DFT results

BaSnHf2O6 in P4/mmm, at 5 GPa; revPBE (remark: doubtful); average electron effective mass: 0.85 m0
ZrSnGe3SiN8 in Pm; GGA-PBE; average electron effective mass: 0.29 m0
orthorhombic perovskite magnesium metagermanate, +3% uniaxial strain along [001], other dimensions held; GGA-PBEsol; average electron effective mass: 0.36 m0
HfSi5Ge6 in C2; GGA-PBEsol (remark: doubtful: the gap is so narrow that the bands may be inverted); average electron effective mass: 0.41 m0
Al2NP in Cm; GGA-PBE; average electron effective mass: 0.25 m0
InGaAlAs3 in Cm, -1% uniaxial strain along [001]; PBEsol+D3; average electron effective mass: 0.05 m0
K2SeBr6 in Fm-3m, +1% uniaxial strain along [111]; r2SCAN meta-GGA (remark: doubtful); average electron effective mass: 0.36 m0
ordered Zn0.5Cd0.5Se0.5Te0.5 in Pmm2, +2% uniaxial strain along [010], other dimensions held; GGA-PBEsol; average electron effective mass: 0.06 m0
rock-salt BaSe in Fm-3m, at 0.5 GPa; GGA-PBEsol; average electron effective mass: 0.39 m0
TiF2Cl2 in Cmmm, -0.5% biaxial strain in the (010) plane; DFT-LDA (remark: doubtful); average electron effective mass: 1.30 m0
ordered MoS0.5SeTe0.5 in P3m1, +1.5% biaxial strain in the (0001) plane, other dimensions held; DFT-LDA; average electron effective mass: 0.63 m0
W2MoS6, sheet; GFN1-xTB (tight binding); average electron effective mass: 0.48 m0
LiNbO3-type manganese titanate, +3% biaxial strain in the (0001) plane; r2SCAN meta-GGA (remark: doubtful); average electron effective mass: 2.23 m0
ordered AlIn0.5Ga0.5O3 in P-3m1; GGA-PBE; average electron effective mass: 0.28 m0
MgZn2S2Se in P3m1; GGA-PBE; average electron effective mass: 0.17 m0
Li2ZnNb2O7 in I4/mmm; GGA-PBE (remark: doubtful); average electron effective mass: 0.76 m0
Ca2In2O5 in Ima2; PBE+D3 (remark: doubtful: the differences between the cells may be largely numerical noise or rounding); average electron effective mass: 0.33 m0
ordered Sc0.4In0.4Al0.2N in R3m, -0.75% uniaxial strain along [0001]; LAK; average electron effective mass: 0.52 m0
InGaO3 in Cm, -2.4% uniaxial strain along [010]; GGA-PBE; average electron effective mass: 0.18 m0
barium peroxide in Pnma; LAK (remark: doubtful); average electron effective mass: 1.67 m0
SrZnSn2O6 in R3, on the lattice of ZnCdSn2O6; PW91+U; average electron effective mass: 0.25 m0
PAsO4 in Pnma, -2.4% biaxial strain in the (001) plane, other dimensions held; PBE+rVV10L; average electron effective mass: 1.08 m0
KScTi2O6 in Amm2; r2SCAN meta-GGA; average electron effective mass: 4.67 m0
ordered PbZr0.5Ti0.5O3 in Amm2; PBE+U (remark: doubtful); average electron effective mass: 0.36 m0
YScAl4N6 in Cm, +1.5% biaxial strain in the (001) plane, other dimensions held; GGA-PBE; average electron effective mass: 0.43 m0
Cs2In2Br3F3 in R3m, +3.6% biaxial strain in the (0001) plane, other dimensions held; DFT-LDA; average electron effective mass: 0.65 m0
ordered Cd0.5Zn0.5Hf2O5 in Amm2; GGA-PBEsol; average electron effective mass: 0.49 m0
ordered GaP0.25As0.75 in I-42m, -1.5% biaxial strain in the (001) plane; GGA-PBE; average electron effective mass: 0.04 m0; vs experimental value: GaP0.25As0.75 (alloy, F-43m): electron mass = 0.15 m_e (5.7e+18 carriers per cm³, 300 K, n-type, reflectivity and Faraday rotation)
ordered In0.75Ga0.25Se0.75S0.25 in P3m1; DFT-LDA (remark: doubtful: the gap is so narrow that the bands may be inverted); average electron effective mass: 0.06 m0
ordered ZnSn0.5Si0.5O3 in R3; PBE+U; average electron effective mass: 0.26 m0
Zr2TiGeO8 in Cm, -3.6% biaxial strain in the (010) plane; r2SCAN meta-GGA (remark: doubtful); average electron effective mass: 4.67 m0
ordered TlCl0.5Br0.5 in P4/mmm; GGA-PBE (remark: doubtful); average electron effective mass: 0.23 m0